Relaxed structures from a DFT study of S on Si's site next to Sn on Si's site in Si (Fd-3m)

They can include metastable forms and reference structures, such as a clean host or a free molecule. Learned potentials proposed many of the starting structures, and made any amorphous part.

A periodic cell (SSi254Sn, charge +2), relaxed in r2SCAN:
256
Lattice="-10.8885 10.8885 10.8885 10.8885 -10.8885 10.8885 10.8885 10.8885 -10.8885" pbc="T T T"
Si 9.525 9.527 -9.525
Si 8.165 10.888 -8.166
Si 12.246 9.525 -6.808
Si 6.807 14.962 -6.801
Si 8.151 8.164 -5.456
Si 13.606 8.164 -5.45
Si 5.447 10.888 -5.439
Si 10.885 10.886 -5.449
Si 8.17 13.604 -5.439
Si 5.453 16.297 -5.408
Si 4.091 4.091 -4.075
Si 9.525 4.082 -4.084
Si 6.802 6.807 -4.084
Si 12.245 6.802 -4.092
Si 4.082 9.529 -4.082
Si 9.507 9.529 -4.104
Si 6.809 12.249 -4.074
Si 4.081 14.951 -4.064
Si 10.852 8.157 -2.757
Si 5.438 2.72 -2.717
Si 16.328 2.723 -2.719
Si 8.157 5.439 -2.727
Si 13.6 5.424 -2.742
Si 5.44 8.166 -2.724
Si 2.721 10.888 -2.721
Si 8.171 10.883 -2.714
Si 5.445 13.598 -2.708
Si 2.727 16.34 -2.728
Si 4.083 1.363 -1.351
Si 20.412 1.36 -1.355
Si 1.361 4.086 -1.355
Si 6.802 4.082 -1.359
Si 12.245 4.074 -1.364
Si 4.083 6.805 -1.361
Si 9.517 6.799 -1.366
Si 14.975 6.777 -1.389
Si 1.362 9.527 -1.362
Si 6.799 9.528 -1.361
Si 12.208 9.528 -1.42
Si 4.079 12.244 -1.355
Si 6.803 14.971 -1.358
Si 4.082 17.693 -1.355
Si 1.358 20.415 -1.351
Si 13.457 8.052 -0.114
Si -0.003 0.001 0.006
Si 5.441 -0.004 0.005
Si 16.334 0.001 -0.002
Si 2.72 2.724 0.006
Si 8.151 2.71 -0.002
Si 13.606 2.716 -0.002
Si 19.051 2.723 0.004
Si -0.002 5.447 0.004
Si 5.44 5.442 0
Si 10.852 5.409 -0.009
Si 16.326 5.438 0.006
Si 2.72 8.164 -0.002
Si 8.154 8.157 -0.008
Si 0.005 10.892 -0.002
Si 5.439 10.885 0.002
Si 10.884 10.855 0.004
Si 2.722 13.615 -0.003
Si 8.16 13.609 0.005
Si 0.011 16.347 -0.002
Si 5.444 16.331 0.004
Si 4.084 -1.363 1.364
Si 9.525 -1.359 1.361
Si 14.973 -1.358 1.359
Si 1.363 1.358 1.364
Si 6.798 1.356 1.364
Si 12.246 1.358 1.359
Si 17.694 1.359 1.361
Si -1.351 4.073 1.36
Si 4.082 4.084 1.363
Si 9.507 4.062 1.363
Si 14.972 4.069 1.36
Si 12.208 6.746 1.362
Si 1.362 6.804 1.361
Si 6.799 6.804 1.362
Si -1.348 9.526 1.36
Si 4.079 9.525 1.359
Si 9.499 9.527 1.361
Si 1.363 12.252 1.359
Si 6.795 12.251 1.361
Si -1.341 14.991 1.363
Si 4.08 14.973 1.361
Si 1.365 17.7 1.364
Si 5.445 -2.724 2.724
Si 10.886 -2.717 2.724
Si 16.33 -2.718 2.719
Si 2.723 -0.002 2.723
Si 8.165 0 2.722
Si 13.612 0.001 2.72
Si 0.005 2.716 2.724
Si 5.447 2.727 2.722
Si 10.885 2.717 2.72
Si 16.334 2.716 2.726
Si -2.703 5.424 2.732
Si 2.721 5.445 2.722
Si 13.611 5.425 2.721
Si 8.171 5.452 2.717
Si 0.005 8.164 2.726
Si 5.439 8.168 2.719
Si 10.884 8.17 2.689
Si -2.704 10.887 2.721
Si 2.72 10.886 2.72
Si 8.148 10.89 2.725
Si 0.004 13.613 2.72
Si 5.438 13.612 2.724
Si 2.721 16.333 2.722
Si -0.006 19.051 2.722
Si 9.524 -4.077 4.083
Si 14.971 -4.074 4.085
Si 6.805 -1.361 4.081
Si 12.252 -1.359 4.08
Si 17.687 -1.358 4.078
Si -1.362 1.36 4.082
Si 4.084 1.364 4.081
Si 9.527 1.359 4.082
Si 14.973 1.358 4.086
Si 1.361 4.083 4.082
Si 6.809 4.092 4.083
Si 12.247 4.074 4.085
Si 14.97 6.746 4.124
Si -1.353 6.802 4.088
Si 4.079 6.811 4.078
Si 9.533 6.814 4.094
Si -4.025 9.528 4.124
Si 1.363 9.525 4.086
Si 6.795 9.527 4.086
Si 12.187 9.504 4.145
Si 4.08 12.246 4.08
Si -1.353 12.251 4.085
Si 9.5 12.253 4.088
Si -4.093 14.965 4.094
Si 1.362 14.971 4.082
Si 6.799 14.974 4.083
Si -1.371 17.689 4.083
Si 5.44 -5.442 5.445
Si 16.327 -5.439 5.443
Si 8.163 -2.719 5.445
Si 13.608 -2.717 5.446
Si 5.446 0.003 5.438
Si 10.893 0.002 5.439
Si 2.723 2.724 5.439
Si 8.17 2.727 5.438
Si 13.612 2.717 5.447
Si 0.005 5.44 5.449
Si 10.891 5.443 5.441
Si 5.445 5.458 5.432
Si 2.722 8.163 5.449
Si 8.16 8.171 5.443
Si -5.449 10.855 5.448
Si 0.004 10.886 5.447
Si 5.438 10.89 5.446
Si -2.722 13.607 5.441
Si 2.719 13.605 5.439
Si -0.006 16.328 5.438
Si 10.877 -5.432 5.455
Si -2.688 8.157 5.48
Si 8.153 13.621 5.455
Si 9.522 -6.801 6.81
Si 6.804 -4.083 6.805
Si 12.249 -4.077 6.808
Si 4.083 -1.362 6.792
Si 9.537 -1.362 6.795
Si 1.358 1.363 6.797
Si 6.807 1.365 6.796
Si 12.25 1.359 6.805
Si -1.361 4.082 6.807
Si 4.081 4.102 6.785
Si 9.527 4.085 6.805
Si -4.079 6.8 6.815
Si 1.361 6.8 6.814
Si 6.803 6.808 6.805
Si 12.238 6.814 6.799
Si -6.806 9.527 6.833
Si -1.341 9.529 6.825
Si 4.08 9.527 6.807
Si 9.519 9.518 6.813
Si 1.362 12.248 6.805
Si 6.799 12.249 6.808
Si -4.093 12.26 6.799
Si 4.083 14.961 6.795
Si 2.723 -0.002 8.148
Si 8.185 0.01 8.147
Si 5.453 2.758 8.131
Si 10.877 -8.156 8.18
Si 8.161 -5.44 8.171
Si 13.604 -5.442 8.169
Si 5.438 -2.717 8.16
Si 10.887 -2.719 8.169
Si 0.003 2.718 8.165
Si 10.894 2.727 8.162
Si -2.718 5.439 8.175
Si 2.727 5.438 8.174
Si 8.171 5.452 8.162
Si -5.436 8.158 8.179
Si 0.011 8.164 8.181
Si 5.444 8.17 8.165
Si 10.889 8.171 8.172
Si -8.17 10.89 8.184
Si -2.731 10.883 8.161
Si 2.721 10.888 8.167
Si 8.163 10.894 8.169
Si -0.006 13.604 8.162
Si 6.804 -6.806 9.528
Si 9.527 -4.083 9.528
Si 6.833 -1.366 9.499
Si -1.356 1.372 9.537
Si 4.082 1.401 9.469
Si 9.536 1.365 9.525
Si 1.349 4.077 9.537
Si 6.81 4.093 9.522
Si 12.249 4.092 9.523
Si -1.361 6.807 9.53
Si 4.082 6.81 9.527
Si 9.527 6.808 9.529
Si -4.083 9.528 9.533
Si 1.365 9.53 9.534
Si 6.805 9.526 9.527
Si -1.37 12.249 9.523
Si 4.082 12.247 9.527
Si 5.557 0.153 10.775
Si 8.172 -2.717 10.894
Si 2.754 2.726 10.892
Si 8.201 2.758 10.879
Si 0.001 5.449 10.894
Si 5.452 5.456 10.88
Si -8.164 8.168 10.893
Si -2.721 8.166 10.892
Si 2.725 8.171 10.891
Si 8.167 8.17 10.888
Si -0.006 10.888 10.885
Si 6.833 -4.112 12.245
Sn 4.17 -1.449 12.162
Si 1.299 1.422 12.227
Si -1.37 4.091 12.241
Si 4.083 4.111 12.249
Si -4.084 6.805 12.249
Si 1.358 6.815 12.249
Si 6.863 1.401 12.25
Si 6.805 6.81 12.25
Si -0.026 2.746 13.646
Si 5.44 2.726 13.578
Si -2.725 5.446 13.617
Si 8.158 5.438 13.605
Si 2.719 5.461 13.613
S 2.618 0.103 13.714
Si 5.557 -2.836 13.764
Si 4.105 1.422 15.033
Si 1.356 4.11 14.976
Si -6.806 6.804 14.97
Si 2.755 -2.719 16.337
Si -0.026 0.035 16.358
Si 2.686 2.746 16.358
Si 1.356 1.365 17.721

A periodic cell (SSi254Sn, charge +1, net moment 1 μB), relaxed in r2SCAN:
256
Lattice="-10.8885 10.8885 10.8885 10.8885 -10.8885 10.8885 10.8885 10.8885 -10.8885" pbc="T T T"
Si 9.507 6.786 -6.785
Si 9.518 12.253 -6.827
S 12.138 9.417 -6.695
Si 16.328 5.445 -5.44
Si 13.668 8.091 -5.369
Si 8.152 8.163 -5.441
Si 10.813 10.946 -5.369
Si 8.166 13.607 -5.44
Si 5.444 16.329 -5.446
Si 4.08 4.081 -4.081
Si 9.521 4.076 -4.077
Si 6.797 6.799 -4.077
Si 12.229 6.786 -4.063
Si 4.08 9.526 -4.082
Si 9.507 9.507 -4.064
Si 6.803 12.245 -4.085
Si 5.441 2.72 -2.719
Si 10.887 2.719 -2.719
Si 16.328 2.722 -2.724
Si 8.163 5.441 -2.719
Si 13.614 5.438 -2.715
Si 5.44 8.166 -2.719
Si 10.885 8.163 -2.708
Si 2.721 10.888 -2.722
Si 8.159 10.892 -2.715
Si 5.444 13.607 -2.724
Si 9.525 1.359 -1.359
Si 14.968 1.362 -1.363
Si 6.801 4.079 -1.357
Si 12.245 4.079 -1.357
Si 17.685 4.088 -1.366
Si 4.08 6.804 -1.359
Si 9.521 6.799 -1.354
Si 14.966 6.807 -1.359
Si 1.361 9.528 -1.36
Si 6.801 9.524 -1.357
Si 12.248 9.526 -1.353
Si 4.084 12.247 -1.363
Si 9.529 12.245 -1.359
Si 1.364 14.971 -1.359
Si 6.81 14.964 -1.366
Si 4.09 17.66 -1.394
Si 2.721 19.011 -0.052
Si 10.889 0 0
Si 16.327 0.001 -0.001
Si 2.719 2.745 -0.023
Si 8.163 2.72 0.003
Si 13.61 2.721 0.001
Si 19.045 2.727 -0.005
Si 5.441 5.441 0.003
Si 10.887 5.442 0.004
Si 2.722 8.167 0
Si 8.163 8.166 0.004
Si 0.006 10.887 0.007
Si 5.442 10.888 0.001
Si 2.722 13.606 -0.001
Si -0.005 16.333 0.004
Si 5.449 16.323 -0.005
Si 1.213 1.466 1.256
Si 14.969 -1.357 1.364
Si 20.406 -1.339 1.358
Si 6.805 1.354 1.368
Si 12.248 1.361 1.361
Si 17.683 1.368 1.355
Si 4.076 4.084 1.368
Si 9.525 4.081 1.363
Si 14.968 4.085 1.36
Si 1.357 6.81 1.359
Si 6.803 6.804 1.363
Si 12.247 6.805 1.364
Si -1.363 9.528 1.361
Si 4.083 9.526 1.361
Si 9.526 9.526 1.364
Si 1.364 12.247 1.364
Si 6.806 12.247 1.36
Si -1.36 14.97 1.366
Si 4.089 14.962 1.355
Si 1.383 17.685 1.358
Si 10.89 -2.723 2.722
Si 16.327 -2.723 2.723
Si 8.176 0 2.723
Si 13.608 0.001 2.721
Si 19.036 0.003 2.719
Sn 2.788 0.066 2.656
Si 5.467 2.745 2.725
Si 10.889 2.723 2.722
Si 16.327 2.724 2.722
Si -0.044 2.775 2.723
Si 13.609 5.444 2.723
Si 2.721 5.454 2.723
Si 8.176 5.454 2.722
Si -0.002 8.168 2.722
Si 5.444 8.167 2.722
Si 10.891 8.169 2.724
Si -2.723 10.888 2.723
Si 2.722 10.886 2.721
Si 8.166 10.888 2.723
Si -0.001 13.606 2.723
Si 5.445 13.606 2.722
Si 2.725 16.315 2.719
Si -0.075 18.98 2.665
Si 14.969 -4.084 4.085
Si 6.817 -1.36 4.082
Si 12.249 -1.359 4.082
Si 17.685 -1.362 4.084
Si 9.531 1.363 4.087
Si 14.969 1.358 4.08
Si 1.362 4.096 4.082
Si 6.823 4.102 4.091
Si 12.249 4.083 4.083
Si 17.692 4.082 4.08
Si -1.363 6.809 4.082
Si 4.085 6.81 4.087
Si 9.533 6.811 4.085
Si -4.084 9.528 4.083
Si 1.362 9.527 4.082
Si 6.804 9.528 4.083
Si -1.362 12.247 4.085
Si 4.08 12.247 4.08
Si -4.088 14.968 4.087
Si 1.359 14.964 4.084
Si 6.803 14.971 4.08
Si 4.086 17.685 4.061
Si 4.187 1.466 4.231
Si 10.889 -5.444 5.443
Si 16.329 -5.447 5.445
Si 8.171 -2.724 5.446
Si 13.609 -2.719 5.441
Si 10.89 0 5.446
Si 16.327 -0.001 5.445
Si 8.174 2.726 5.449
Si 13.608 2.715 5.438
Si -0.002 5.45 5.446
Si 10.889 5.445 5.443
Si 5.447 5.453 5.449
Si -2.722 8.167 5.443
Si 2.722 8.168 5.446
Si 8.166 8.168 5.443
Si -5.444 10.889 5.444
Si 0.002 10.887 5.441
Si 5.437 10.887 5.438
Si -2.725 13.607 5.445
Si 2.721 13.606 5.445
Si 8.162 13.611 5.443
Si -0.004 16.319 5.448
Si 5.496 0 5.488
Si 2.721 2.775 5.488
Si 9.522 -6.801 6.8
Si 6.802 -4.08 6.802
Si 12.248 -4.078 6.8
Si 9.53 -1.359 6.807
Si 4.086 -1.339 6.814
Si 1.383 1.365 6.814
Si 6.838 1.369 6.84
Si 12.25 1.361 6.807
Si -1.358 4.081 6.802
Si 4.09 4.117 6.84
Si 9.532 4.087 6.81
Si 14.973 4.07 6.793
Si -4.08 6.801 6.8
Si 1.362 6.809 6.807
Si 6.809 6.811 6.81
Si 12.251 6.804 6.802
Si -1.356 9.526 6.8
Si 4.083 9.528 6.807
Si 9.525 9.529 6.802
Si -4.086 12.247 6.807
Si 1.359 12.247 6.806
Si 6.791 12.251 6.793
Si 4.078 14.97 6.803
Si 13.609 5.424 8.147
Si 8.145 10.887 8.147
Si 8.163 -5.442 8.164
Si 13.61 -5.434 8.157
Si 5.44 -2.726 8.166
Si 10.889 -2.721 8.166
Si 2.725 0.003 8.184
Si 8.186 -0.001 8.187
Si -0.005 2.718 8.166
Si 5.449 2.727 8.176
Si 10.89 2.722 8.17
Si -2.721 5.441 8.165
Si 8.168 5.446 8.169
Si 2.72 5.464 8.187
Si -5.441 8.162 8.158
Si 0.001 8.168 8.166
Si 5.444 8.168 8.17
Si 10.886 8.165 8.161
Si -2.713 10.889 8.157
Si 2.721 10.888 8.167
Si 12.241 -6.787 9.509
Si 9.522 -4.078 9.524
Si 6.803 -1.357 9.529
Si 4.089 1.368 9.537
Si 9.539 1.363 9.541
Si 1.364 4.082 9.529
Si 6.81 4.088 9.536
Si -1.356 6.801 9.524
Si 4.084 6.818 9.541
Si 9.53 6.808 9.53
Si -4.065 9.52 9.509
Si 1.361 9.528 9.528
Si 6.804 9.531 9.529
Si -6.813 12.243 9.527
Si 9.493 12.257 9.494
Si 10.844 10.888 10.836
Si 5.44 -5.442 10.889
Si 10.883 -5.436 10.885
Si 2.721 -2.723 10.894
Si 8.162 -2.72 10.889
Si -0.001 -0.001 10.894
Si 5.445 0.001 10.893
Si -2.72 2.718 10.889
Si 2.722 2.724 10.893
Si 8.168 2.722 10.893
Si 0.001 5.441 10.889
Si 5.444 5.447 10.893
Si -2.715 8.162 10.885
Si 2.72 8.173 10.895
Si 8.166 8.162 10.893
Si -5.422 10.886 10.866
Si -6.701 9.38 12.145
Si 9.493 -6.772 12.242
Si 6.791 -4.071 12.248
Si -1.349 4.07 12.248
Si -4.05 6.771 12.242
Si 1.361 6.804 12.25
Si -1.357 9.524 12.248
Si 4.08 -1.357 12.252
Si 1.364 1.358 12.252
Si 6.806 1.362 12.253
Si 4.084 4.085 12.253
Si 6.803 6.807 12.254
Si 8.145 -5.424 13.612
Si 5.437 -2.716 13.613
Si 2.722 0.001 13.613
Si 0.006 2.715 13.613
Si 5.442 2.721 13.611
Si -2.703 5.424 13.612
Si 2.721 5.444 13.612
Si 8.159 5.438 13.607
Si -5.392 8.123 13.611
Si 4.083 -4.085 14.971
Si 1.362 -1.359 14.972
Si -1.363 1.361 14.971
Si 4.083 1.361 14.973
Si 1.361 4.083 14.972
Si -1.358 6.804 14.97
Si 2.722 -2.723 16.331
Si -0.002 0 16.331
Si 2.722 2.723 16.332
Si 4.085 -1.364 17.69
Si 1.357 1.363 17.69
Si 2.721 0 19.045
Si -0.005 2.726 19.047
Si 1.362 -1.36 20.404

A periodic cell (SSi254Sn), relaxed in r2SCAN:
256
Lattice="-10.8885 10.8885 10.8885 10.8885 -10.8885 10.8885 10.8885 10.8885 -10.8885" pbc="T T T"
Si 6.804 9.527 -6.804
Si 9.517 12.254 -6.82
S 12.134 9.412 -6.69
Si 5.441 5.441 -5.442
Si 10.883 5.44 -5.439
Si 16.328 5.444 -5.445
Si 13.685 8.081 -5.358
Si 8.161 8.161 -5.439
Si 10.803 10.963 -5.359
Si 8.165 13.607 -5.445
Si 4.081 4.081 -4.081
Si 9.523 4.079 -4.079
Si 14.966 4.085 -4.086
Si 6.8 6.801 -4.079
Si 12.237 6.788 -4.066
Si 4.082 9.525 -4.083
Si 9.51 9.515 -4.066
Si 6.807 12.244 -4.086
Si 5.439 2.718 -2.716
Si 10.886 2.72 -2.719
Si 16.326 2.724 -2.726
Si 8.163 5.442 -2.719
Si 13.609 5.439 -2.717
Si 5.441 8.164 -2.719
Si 10.883 8.161 -2.717
Si 2.722 10.887 -2.723
Si 8.161 10.888 -2.717
Si 5.446 13.605 -2.726
Si 9.524 1.359 -1.359
Si 14.968 1.363 -1.363
Si 6.8 4.079 -1.357
Si 12.246 4.078 -1.356
Si 17.685 4.089 -1.366
Si 4.081 6.803 -1.359
Si 9.523 6.801 -1.356
Si 14.966 6.808 -1.363
Si 1.361 9.527 -1.36
Si 6.8 9.524 -1.356
Si 4.084 12.246 -1.363
Si 9.53 12.244 -1.363
Si 1.363 14.967 -1.362
Si 6.81 14.963 -1.366
Si 4.089 17.661 -1.392
Si 10.887 0 0.001
Si 16.328 0.002 -0.002
Si 2.713 2.741 -0.019
Si 8.16 2.718 0.005
Si 13.608 2.72 0.002
Si 19.044 2.727 -0.005
Si 5.439 5.439 0.005
Si 10.886 5.441 0.003
Si 2.721 8.166 0.001
Si 8.163 8.164 0.003
Si 0.006 10.888 0.008
Si 5.441 10.886 0.002
Si 2.723 13.606 -0.002
Si 0.001 16.332 0.004
Si 5.448 16.323 -0.004
Si 2.722 19.008 -0.046
Si 1.218 1.461 1.261
Si 14.971 -1.357 1.365
Si 20.406 -1.347 1.357
Si 6.801 1.353 1.37
Si 12.247 1.36 1.362
Si 17.685 1.366 1.356
Si 4.074 4.079 1.37
Si 9.524 4.081 1.363
Si 14.968 4.085 1.36
Si 1.357 6.808 1.36
Si 6.803 6.803 1.363
Si 12.247 6.805 1.362
Si -1.361 9.528 1.363
Si 4.081 9.526 1.362
Si 9.527 9.525 1.362
Si 1.365 12.249 1.365
Si 6.807 12.246 1.36
Si -1.358 14.974 1.367
Si 4.087 14.963 1.356
Si 1.375 17.684 1.357
Si -0.086 18.97 2.648
Si 10.89 -2.723 2.723
Si 16.331 -2.721 2.724
Si 8.172 -0.002 2.724
Si 13.608 0 2.722
Si 19.044 0.006 2.716
Sn 2.782 0.06 2.662
Si 5.463 2.741 2.73
Si 10.887 2.722 2.723
Si 16.327 2.725 2.721
Si -0.047 2.768 2.722
Si 13.608 5.445 2.721
Si 2.72 5.45 2.724
Si 8.176 5.454 2.724
Si -0.001 8.168 2.723
Si 5.443 8.166 2.723
Si 10.891 8.169 2.723
Si -2.722 10.889 2.724
Si 2.722 10.886 2.722
Si 8.167 10.887 2.721
Si 0 13.609 2.724
Si 5.446 13.606 2.721
Si 2.728 16.323 2.716
Si 14.971 -4.083 4.086
Si 6.811 -1.361 4.083
Si 12.249 -1.36 4.082
Si 9.529 1.362 4.087
Si 14.971 1.357 4.079
Si 1.361 4.089 4.083
Si 6.823 4.101 4.091
Si 12.249 4.083 4.083
Si 17.689 4.085 4.081
Si -1.363 6.807 4.082
Si 4.084 6.808 4.087
Si 9.533 6.811 4.085
Si 14.969 6.806 4.082
Si -4.084 9.528 4.083
Si 1.362 9.527 4.082
Si 6.804 9.527 4.083
Si -1.362 12.249 4.086
Si 4.079 12.249 4.079
Si -4.089 14.967 4.087
Si 1.36 14.971 4.084
Si 6.806 14.967 4.081
Si -1.379 17.677 4.096
Si 4.087 17.684 4.069
Si 4.182 1.461 4.226
Si 10.888 -5.443 5.443
Si 8.168 -2.723 5.446
Si 13.609 -2.719 5.442
Si 10.89 -0.001 5.445
Si 16.331 -0.002 5.444
Si 13.609 2.715 5.438
Si -0.002 5.446 5.446
Si 10.889 5.445 5.444
Si 16.33 5.443 5.441
Si -2.722 8.166 5.443
Si 2.721 8.168 5.445
Si 8.167 8.168 5.444
Si 13.609 8.166 5.443
Si -5.445 10.888 5.445
Si 0.002 10.888 5.441
Si 5.436 10.888 5.438
Si 10.887 10.887 5.443
Si -2.725 13.608 5.447
Si 2.72 13.609 5.444
Si 8.165 13.608 5.441
Si 5.489 0.001 5.491
Si 8.173 2.726 5.451
Si 2.722 2.768 5.491
Si 5.447 5.451 5.451
Si 9.522 -6.802 6.801
Si 6.798 -4.079 6.802
Si 12.247 -4.077 6.8
Si 9.528 -1.359 6.807
Si 4.087 -1.346 6.815
Si 1.375 1.365 6.815
Si 6.836 1.367 6.839
Si 12.25 1.359 6.805
Si -1.358 4.076 6.802
Si 4.089 4.114 6.839
Si 9.532 4.087 6.81
Si 14.973 4.07 6.794
Si -4.08 6.8 6.801
Si 1.362 6.807 6.807
Si 6.808 6.81 6.81
Si 12.251 6.804 6.804
Si -6.805 9.524 6.803
Si -1.356 9.526 6.799
Si 4.081 9.528 6.805
Si 9.526 9.529 6.804
Si -4.086 12.248 6.808
Si 1.358 12.249 6.805
Si 6.792 12.252 6.794
Si 13.61 5.423 8.147
Si 8.144 10.888 8.147
Si 8.161 -5.44 8.163
Si 13.609 -5.434 8.157
Si 5.44 -2.721 8.167
Si 10.888 -2.721 8.166
Si 2.728 0.006 8.177
Si 8.185 0 8.188
Si 0.001 2.718 8.167
Si 5.448 2.727 8.177
Si 10.891 2.72 8.168
Si -2.719 5.439 8.163
Si 8.17 5.448 8.172
Si 2.721 5.463 8.188
Si -5.441 8.16 8.16
Si 0.001 8.166 8.166
Si 5.441 8.17 8.168
Si 10.887 8.165 8.165
Si -2.713 10.887 8.157
Si 2.72 10.889 8.166
Si 12.242 -6.787 9.51
Si 9.522 -4.078 9.524
Si 1.36 -1.362 9.528
Si 6.806 -1.358 9.532
Si 4.087 1.366 9.536
Si 9.539 1.363 9.541
Si 1.363 4.085 9.532
Si 6.81 4.089 9.536
Si -1.357 6.8 9.524
Si 4.085 6.817 9.541
Si 9.531 6.809 9.535
Si -4.066 9.52 9.51
Si 1.36 9.528 9.528
Si 6.8 9.53 9.526
Si -6.814 12.241 9.532
Si 9.494 12.256 9.497
Si 10.841 10.889 10.843
Si 5.438 -5.44 10.887
Si 10.882 -5.437 10.885
Si 2.72 -2.721 10.89
Si 8.165 -2.719 10.891
Si 0 -0.002 10.89
Si 5.446 0.002 10.893
Si -2.718 2.716 10.887
Si 2.723 2.725 10.893
Si 8.17 2.724 10.895
Si 0.003 5.443 10.891
Si 5.446 5.449 10.895
Si -2.716 8.16 10.885
Si 2.721 8.173 10.896
Si 8.165 8.168 10.893
Si -5.426 10.88 10.87
Si -6.706 9.385 12.15
Si 9.494 -6.774 12.244
Si 6.792 -4.071 12.248
Si -1.35 4.07 12.248
Si -4.053 6.772 12.244
Si -1.359 9.524 12.249
Si 4.079 -1.357 12.25
Si 1.365 1.357 12.25
Si 6.807 1.363 12.253
Si 4.084 4.085 12.253
Si 1.361 6.806 12.252
Si 6.807 6.808 12.255
Si 8.144 -5.425 13.611
Si 5.436 -2.715 13.611
Si 2.722 0 13.613
Si 0.006 2.715 13.611
Si 5.441 2.72 13.613
Si -2.704 5.423 13.611
Si 2.722 5.445 13.613
Si 8.161 5.439 13.612
Si -5.399 8.12 13.61
Si 1.362 -1.36 14.972
Si -1.361 1.359 14.971
Si 4.081 1.36 14.973
Si 1.361 4.083 14.972
Si -1.36 6.804 14.97
Si 2.721 2.722 16.334
Si 1.357 1.362 17.692
Si 2.72 -0.002 19.049
Si -0.007 2.726 19.048
Si 1.361 -1.361 20.41
